Simulation summary

Compound & Space group & System & Method & Remark & Defect formation energy [eV] \\
\hline
Ir3SnO8 & P2/m & neutral N interstitial, 24-atom cell, from the pure elements & PBEsol & - & 3.84 \\
FeTi & Pm-3m & neutral Fe vacancy, 32-atom cell, Ti-rich & r2SCAN & doubtful: it includes the strain energy of another functional's geometry & 0.99 \\
ordered Sc0.25In0.75N & Pm-3m & neutral N-site vacancy (next to 4 In and 2 Sc), 32-atom supercell, elemental reference states & LDA & doubtful: it includes the strain energy of another functional's geometry & 2.15 \\
K2TaNbO6 & Fm-3m & neutral Ta-site vacancy, 40-atom supercell, elemental reference states & SCAN & doubtful: it includes the strain energy of another functional's geometry & 18.72 \\
fluorite-type Al2Cu & - & neutral Cu-site vacancy, 48-atom supercell, Cu-rich conditions & PBEsol & doubtful: it includes the strain energy of another functional's geometry & 1.54 \\
ordered KBr0.5Cl0.5 & P4/mmm & neutral Cl-site vacancy, 32-atom supercell, elemental reference states & PET-OMat-S (machine-learned potential) & - & 3.94 \\
orthorhombic RuB2 & - & neutral B interstitial, 24-atom supercell, B-rich conditions & PBEsol & - & 2.82 \\
Al4TeSeS2 & P3m1 & neutral Al-site vacancy (site 1 of 4), 32-atom supercell, elemental reference states & PBE+D3(BJ) & - & 2.56 \\
Ge3N4 & P31c & neutral Ge vacancy (site 2 of 2), 28-atom cell, N-rich & PBEsol & - & 8.90 \\
NbWS3Se & P3m1 & neutral O interstitial, 24-atom supercell, elemental reference states & PBE & doubtful: it includes the strain energy of another functional's geometry & 0.18 \\
w-InN & - & neutral Cu interstitial, 36-atom supercell, N-rich conditions & WC & doubtful: it includes the strain energy of another functional's geometry & 3.08 \\
ordered Ge0.5Si0.5O2 & P-421m & neutral Si-site vacancy, 24-atom supercell, elemental reference states & r2SCAN & doubtful: it includes the strain energy of another functional's geometry & 15.21 \\
Ir2PtCuAl4 & Pm & neutral Cu-on-Pt antisite defect, 32-atom supercell, elemental reference states & PBE & - & 1.10 \\
C40 WSi2 & - & neutral Si-site vacancy, 27-atom supercell, Si-rich conditions & PBEsol & doubtful: it includes the strain energy of another functional's geometry & 1.52 \\
Lu2TaNbO8 & P2 & neutral Lu-site vacancy (site 2 of 2), 24-atom supercell, elemental reference states & PET-OMat-S (machine-learned potential) & - & 14.26 \\
Tl3SbS3 & R3m & neutral Sb vacancy, 28-atom cell, from the pure elements & PBE & doubtful: it includes the strain energy of another functional's geometry & 3.08 \\
ZrTaAlC & P-3m1 & neutral Al interstitial, 32-atom supercell, elemental reference states & PET-MAD-S 1.6 (machine-learned potential) & - & 0.11 \\
Ta4MnS8 & P63/mmc & neutral Ta vacancy (site 2 of 2), 26-atom cell, from the pure elements & WC & doubtful: it includes the strain energy of another functional's geometry & 5.13 \\
ordered Mg0.75Cd0.25Cu2 & P-4m2 & neutral Cu-site vacancy (site 1 of 2), 24-atom supercell, elemental reference states & LDA & doubtful: it includes the strain energy of another functional's geometry & 1.21 \\
ordered AlP0.5As0.5 & R-3m & neutral Al-site vacancy, 52-atom supercell, elemental reference states & PBE & doubtful & 1.43 \\
SnGe2 & P3m1 & neutral Ge-on-Sn antisite defect (site 2 of 2), 24-atom supercell, Sn-rich conditions & PBEsol & - & -0.08 \\
MnSiO4 & Cmmm & neutral Mn-site vacancy, 36-atom supercell, elemental reference states & PBE & - & 8.71 \\
NbMoAl10 & R-3 & neutral Mo-on-Nb antisite defect, 48-atom supercell, elemental reference states & rev-vdW-DF2 & doubtful: it includes the strain energy of another functional's geometry & -0.05 \\
SrSnO3 & Imma & neutral Sr-site vacancy, 30-atom supercell, elemental reference states & PBEsol+D3(BJ) & doubtful: it includes the strain energy of another functional's geometry & 10.45 \\